Calculated properties

- orthorhombic PbSi2Ge3 (#44): DFT (r2SCAN) (remark: without LO-TO splitting) highest optical phonon frequency at Γ 398 cm⁻¹
- chalcopyrite-type ZnSnSb2, +1.2% biaxial strain parallel to (001): DFT (LDA) (remark: without LO-TO splitting) highest optical phonon frequency at Γ 207 cm⁻¹